Computed values

Task: estimate the r²SCAN result for V₅Ni (space group P2/m, No. 10).
Answer: shortest distance from Ni to its first shell of neighbours 2.505 Å and longest distance from Ni to its first shell of neighbours 2.996 Å

Q: What does HSE06 give for monoclinic nickel tungsten oxide (remark: not the ground state)?
A: The shortest distance from Ni to its first shell of neighbours is 2.051 Å and the longest distance from Ni to its first shell of neighbours is 2.097 Å.